Calculated properties

We ran r²SCAN0 on cubic Ba<sub>2</sub>SiO<sub>4</sub> (space group I-43d) and found that its computed band gap E<sub>g</sub> is 5.13 eV.